First-principles data

(010)-oriented CuLaBaS3 surface [P21/m, #11], thickness t = 6.1 Å
functional: r2SCAN
ionization energy: 3.93 eV

(11-20)-oriented ZrHfN2 surface [P-6m2, #187], thickness t = 9.4 Å
functional: PBEsol
work function: 3.88 eV

ZnCu2GeTe4 [I-42m, #121], In(Ge) defect, site fraction 1/4
functional: HSE06
remark: doubtful: it includes the strain energy of another functional's geometry
substitution energy: -0.52 eV

LiO2 [Pbca], (001) surface, 7.4 Å film
functional: vdW-DF-cx
remark: doubtful: it includes the strain energy of another functional's geometry
surface energy: 0.45 J/m2